Within r2SCAN, a substitutional As impurity at the Te site (AsTe) (site 1 of 2) in ordered ZnS0.375Se0.375Te0.25 (No. 156) (substituted fraction x = 1/6) (remark: doubtful) is found to have a total magnetic moment per cell of 0.235 μB and a maximum local spin moment of 0.033 μB.
Within r2SCAN, a substitutional Br impurity at the S site (BrS) (site 4 of 8) in ordered W0.2Mo0.8S1.6Se0.4 (No. 8) (substituted fraction x = 1/24) is found to have a total magnetic moment per cell of 1 μB and a maximum local spin moment of 0.364 μB.
Neutral antisite Pt on the Fe sublattice (PtFe) in Ni12PtFe2Mn (No. 139) (supercell of 32 atoms) was studied in HSE06, where its total magnetic moment per cell equals 38.63 μB and its maximum local spin moment equals 3.976 μB.
C substituting for O (next to 1 In and 2 Ta) in wolframite InTaO4 (P2/c) (1 in 16) was studied in mTASK, where its total magnetic moment per cell equals 2 μB and its maximum local spin moment equals 0.857 μB.
Within TM, a neutral Au monovacancy (VAu) in Bi2AuK2Rb3 (No. 166) (supercell of 32 atoms) is found to have a total magnetic moment per cell of 0.998 μB and a maximum local spin moment of 0.170 μB.
Within BEEF-vdW, a substitutional Cd impurity at the Al site (CdAl) (site 2 of 4) in ordered Sc0.125In0.375Al0.5N (No. 156) (25% Cd doping) (remark: doubtful: the moment doesn't fit the electron count, so bands are partly filled on this k-mesh) is found to have a total magnetic moment per cell of 0.895 μB and a maximum local spin moment of 0.581 μB.
Within MVS, a neutral Al self-interstitial (Al_i) in Al2CaS2Se2 (No. 66) (supercell of 56 atoms) is found to have a total magnetic moment per cell of 0.994 μB and a maximum local spin moment of 0.114 μB.
A substitutional Fe impurity at the Ga site (FeGa) (site 7 of 7) in Ga7P3As3Sb (No. 44) (substituted fraction x = 1/14) was studied in PBEsol (remark: doubtful: the moment doesn't fit the electron count, so bands are partly filled on this k-mesh), where its total magnetic moment per cell equals 3.566 μB and its maximum local spin moment equals 2.721 μB.
Neutral antisite Al on the As sublattice (AlAs) (site 4 of 6) in AlIn5As6 (No. 156) (supercell of 36 atoms) was studied in r2SCAN (remark: doubtful), where its total magnetic moment per cell equals 0.108 μB and its maximum local spin moment equals 0.007 μB.
Within PBEsol, a substitutional In impurity at the Ge site (InGe) (site 1 of 3) in a sheet of ordered GeS0.25Se0.75 (substituted fraction x = 1/16) (remark: doubtful) is found to have a total magnetic moment per cell of 0.500 μB and a maximum local spin moment of 0.070 μB.
Within r2SCAN, Cu substituting for Zn (site 3 of 6) in BeZn6S4Te3 (Cm) (1 in 12) (remark: doubtful) is found to have a total magnetic moment per cell of 0.250 μB and a maximum local spin moment of 0.073 μB.
A substitutional Ga impurity at the Zn site (GaZn) (site 1 of 2) in ZnSn3O4 (No. 38) (substituted fraction x = 1/4) was studied in r2SCAN+D3(BJ), where its total magnetic moment per cell equals 1 μB and its maximum local spin moment equals 0.162 μB.